DFT results

rev-vdW-DF2 gives an ordered monolayer of the thiol C6HF5S (R-SH → RS* + ½ H2, R = pentafluorophenyl) on bare Cu(100) surface (grafting density 3.94 molecules/nm², 2 per simulation cell) (remark: this kind of calculation missed its lab check; without the metal adatoms that real thiolates bind; such changes were mostly too negative) a change in work function after coating (Δφ) of 0.38 eV. r²SCAN+rVV10 gives ZrO2, polar orthorhombic phase (Pca21) ((011) thin film, +3% biaxial misfit strain, collective polarization reversal with O²⁻ moving across the cation layers, via space group Pbcm) a volume per cation site at the transition state of 34.03 Å³ and a calculated band-gap energy (at the transition state) of 4.4 eV. r2SCAN gives a Zn atom (bonded to 4 O; 2.47 Å from the defect) at interstitial H (charge +1; as a hydroxyl; nearest metals Zn at 2.5 Å, Zn at 2.5 Å, In at 2.6 Å, Zn at 2.9 Å and Zn at 2.9 Å) in amorphous In-Zn oxide (In:Zn = 1:1) (remark: such values missed their lab check; a learned potential made the glass) a C_Q (e²qQ/h) of ⁶⁷Zn of -25.7 MHz and an asymmetry parameter of the nuclear quadrupole interaction of 0.77. ωB97M-V/SMD//B3LYP-D4 gives the oxidation of the In–P bond in the InP cluster model In(OH)2(H2O)-PH2 by H2O2 in aqueous solution (3 additional explicit water molecules, 1 M etchant, stepwise oxidation) (remark: this method missed its lab check; includes the metal's uptake of water; the metal may hold too few waters) an electronic energy of the first intermediate relative to the separated reactants (with the bond whole and no new group other than water on the metal after the oxidant has split) of -399.6 kJ/mol, an electronic energy of transition state 2, where the indium–oxygen bond forms, relative to infinitely separated reactants of -382.2 kJ mol⁻¹, an electronic energy of the second intermediate relative to the separated reactants (with the bond whole and a new group other than water on the metal after the oxidant has split) of -399.4 kJ/mol and an electronic energy of the third transition state relative to the separated reactants (In-O forms and 2 H transfers) of -345.4 kJ/mol. ωB97M-V//r²SCAN+rVV10 gives the reaction Ag* + Cl* + Hhfac(g) → Ag(hfac)* + HCl(g) at a top Ag atom (originally bonded to 4 Cl) on AgCl(100) (surface unit cell of 1.81 nm²) (remark: not checked against measurements; includes a rearrangement of the surface; the whole slab distorted, so it may not be the real surface) a ΔE_rxn for the ligand-uptake step of 1.03 eV. optB88-vdW//rev-vdW-DF2 gives NH2NH_ad on the molybdenum (321) facet already bearing Cp ligands at a surface density of 2.4 nm⁻² (1.67 nm² surface supercell) (remark: the same calculation in rev-vdW-DF2 missed its lab check on clean surfaces; the layer has a lower arrangement that the search missed) an E_f (vs. NH3(g), H2(g)) of 0.20 eV. HSE06 gives Si on Al's site next to a vacancy of O in theta-Al2O3 in C2/m (charge 0, spin 1/2, on the Al site with 4 O at a mean 1.77 Å and the O site with 3 Al at a mean 1.79 Å, about C1 symmetry, nucleus: Al with 3 O at 1.81 to 1.87 Å and 1 Si at 2.45 Å, 2.99 Å from the atom with the most spin) (remark: the isotropic part lacks core polarization) an a_iso(²⁷Al) of 46.5 MHz and a ²⁷Al anisotropic hyperfine constant b (A∥ = a + 2b) of 17.8 MHz. r²SCAN+rVV10 predicts that the polar Pca2₁ phase of Hf0.5Zr0.5O2 with 3.12 cat.% Sr and compensating vacancies on 1.56% of O sites (Zr16Hf15SrO63 SQS supercell, one configuration, matched to the polar phase's (111) plane at +3% biaxial strain, own lowest-energy orientation) has an effective coordination number of oxygen of 3.2 and an average bond length of O of 2.147 angstrom. r2SCAN predicts that an H atom (neighbours In at 1.71 Å (which has 5 O); nearest O at 2.49 and 2.53 Å) at an O vacancy holding one H (charge -1; as H on metal; the missing O was bonded to 1 In and 2 Ga; nearest metals Ga at 1.7 Å, Ga at 1.8 Å, In at 2.4 Å, Zn at 2.8 Å and Zn at 3.2 Å) in amorphous InGaZnO4 (remark: such values missed their lab check, which had only other elements; a learned potential made the glass; metals trap two of the electrons, and in HSE06 such forms are almost never as stable as charge +1) has a ²H quadrupole coupling constant C_Q of 0.062 MHz and an asymmetry parameter of the nuclear quadrupole interaction of 0.13. HSE06 predicts that P replacing In near the interface of Al2O3 on In-terminated InP(001) (at 3.0 Å into InP off interface 1, the cation-terminated InP (001) upper face bordering Al2O3, with bonds to 4 P) (remark: one site in one model; a metastable level; includes a wider rearrangement of the stack; not converged with the cell's size; this method missed its lab check) has an energy of the +1/0 transition level relative to the valence-band edge of InP of 0.17 eV, a (+1/0) charge transition level below the CBM of InP of 1.16 eV, a (+1/0) charge transition level above the VBM of amorphous Al2O3 of 1.91 eV and a depth of the (+1/0) defect level below the conduction band edge of amorphous Al2O3 of 3.53 eV. r²SCAN+rVV10 predicts that the ligand transfer F* + BCl3 → Cl* + BFCl2, which hands Cl to a top In atom (originally bonded to 6 F) on InF3(01-12) (surface unit cell of 1.17 nm²) (remark: this method missed its lab check on barriers; a lower path may exist; a more strongly bound state lies off this path; the saddle may be that of another motion) has a largest cumulative energy rise from any state to a later one on the reaction and desorption pathway of 0.33 eV. r²SCAN+rVV10 gives the band of the C-O stretch of O bonded to C and Ir (mixed with the antisymmetric deformation of CH3 bonded to C; C-C stretch of CH bonded to two C; the lower in wavenumber of 2 such; one mode per cell) at the reacting site after the step Si-H* + Ir(acac)3 → Si-Ir(acac)2* + Hacac on hydrogen-terminated silicon (100)-(2×1) with one hydrogen atom at each end of every dimer (1.2 nm² supercell) (remark: not checked against measurements; the product may have lower forms) an IR intensity per cell from the dynamic dipole normal to the surface of 0.0 km/mol. r²SCAN+rVV10//rev-vdW-DF2 predicts that CoH(PF3) on Co/Si-terminated CoSi2(110) (remark: the same calculation in rev-vdW-DF2 missed its lab check) has a formation energy relative to Co(s), HF(g), PH3(g) and H2(g) of -3.78 eV. ωB97X-D3(BJ) gives the transition state of the gas-phase protolysis Pt(MeCp)(CH3)3 + HBr → Pt(MeCp)(CH3)2Br + CH4 (step 1 of 2 on the singlet surface) a separation of the hydrogen and carbon atoms between which the reaction forms a bond of 1.35 angstrom and a Mayer bond order of the H–C bond formed in the reaction of 0.44. r²SCAN ΔSCF on r²SCAN+rVV10 geometries gives a Si atom (in Cl5Si2; bonded to 3 Cl and Si) of the adsorbed product of the step O-H* + Si2Cl6 → O-Si(SiCl3)Cl2* + HCl (SiCl3 = trichlorosilyl) on hydroxylated monoclinic HfO2(001), with 7.6 bridging OH per nm² (coverage 0.95 per nm²) (remark: not checked against measurements; the product may have lower forms) a ΔBE(Si 2p3/2) vs. Si bonded to 3 Cl and Si in Si2Cl6(g) of -2.10 eV, a Si 2p3/2 BE shift due to initial-state effects (ref. Si bound to 3 Cl and Si in Si2Cl6 vapour) of -1.06 eV and a Si 2p3/2 BE shift due to final-state effects (ref. Si bound to 3 Cl and Si in Si2Cl6 vapour) of -1.04 eV. r2SCAN predicts that the N–N complex (N_C–N_i) in 4H-SiC (4H polytype, charge +1, Cs symmetry, local vibrational mode: the 5th highest of 5, in a phonon gap) (remark: its lab check passed, but had no case like this) has a harmonic frequency of 646 cm⁻¹. HISS predicts that interstitial W in zinc-blende GaAs in F-43m (net spin 2 μB at charge +2 and 1 μB at charge +1) (remark: such values missed their lab check) has a 0 K emission peak width (FWHM) for capture of a CBM electron by the +2 charge state of 0.12 eV and a spectral width of the emission at T = 0 K (h⁺ capture, initial q = +1) of 0.13 eV. r²SCAN-D4//ωB97X-D3(BJ) predicts that gaseous MoO (name: molybdenum monoxide) (remark: a ground state's spin is unsure) has an EA_adiab of 0.88 eV. ωB97M-V//ωB97X-D3(BJ) predicts that gas-phase protolytic ligand exchange between Al(CH3)2Cl and HN(CH3)2 forming Al(N(CH3)2)(CH3)Cl and CH4 (remark: this method missed its lab check on activation energies) has a ΔH‡ (298 K, singlet path, vs. separated reactants) of 9.6 kJ mol⁻¹. r²SCAN+rVV10 gives nitrogen- and chlorine-codoped monoclinic ZrO2, space group P21/c, with N on 3.12% and Cl on 3.12% of anion sites (Zr32O60N2Cl2 supercell, zero stress) a mean static k value at fixed strain of 20.4, a minimum principal value of the static relative permittivity tensor at fixed strain of 17.0, a middle eigenvalue of the static dielectric tensor at fixed strain of 21.3 and a highest principal component of the static clamped-strain permittivity of 22.9. HSE06 gives silicon on the aluminum site near the interface of a-Al2O3 on a-SiO2 (layer: amorphous Al2O3, distance from interface 2: 4.9 Å, bonded atoms: 5 O) (remark: one site in one model; the glass itself may hold the carrier; includes a wider rearrangement of the stack; involves a charge at which the stack's own anions bond to each other; this method missed its lab check) a (+3/+1) charge transition level above the VBM of amorphous Al2O3 of 0.25 eV, a depth of the (+3/+1) defect level below the conduction band edge of amorphous Al2O3 of 5.19 eV, a (+3/+1) charge transition level above the VBM of amorphous SiO2 of 0.74 eV and a depth of the (+3/+1) defect level below the conduction band edge of amorphous SiO2 of 6.73 eV. r2SCAN gives Ag diffusion along the coincidence interface of Cu(111) with bcc Ta(110) (matched at 14:10 surface cells, rotated by 10.2°, Ta strained by 3.1% and -2.7%) (remark: this method missed its lab check; an idealized interface) a migration energy of the Ag–vacancy pair on Cu sites along [-101] of 1.11 eV and a migration energy of the Ag–vacancy pair on Cu sites along [1-21] of 1.11 eV. LAK on r²SCAN geometries gives an In atom (bonded to 5 O; to 6 O without the defect; 2.52 Å from the defect) at an O vacancy (charge +2; the missing O was bonded to 1 In and 2 Ga; nearest metals Ga at 1.7 Å, Ga at 2.3 Å, In at 2.5 Å, Ga at 3.0 Å and Ga at 3.2 Å) in a-In-Ga-O (cation ratio In:Ga = 1:5) (remark: such values missed their lab check, which had only other elements; a learned potential made the glass) a QCC C_Q for In-115 of 253 MHz. DD-r²SCAN predicts that Sc replacing Si (Sc_Si) in sinoite (Si2N2O) (total spin moment of 2 μB in the +1 charge state and 1 μB in the 0 charge state) (remark: such values missed their lab check) has a relaxation energy in charge state +1, from the equilibrium geometry of charge state 0 of 0.98 eV, a Huang–Rhys factor S for relaxation in charge state +1 from the geometry of charge state 0 of 14, a 1D effective phonon energy ħΩ, charge +1, +1/0 CCD of 62 meV, a relaxation energy in charge state 0, from the equilibrium geometry of charge state +1 of 1.12 eV, a Huang–Rhys factor S for relaxation in charge state 0 from the geometry of charge state +1 of 15 and a 1D effective phonon energy ħΩ, charge 0, +1/0 CCD of 68 meV.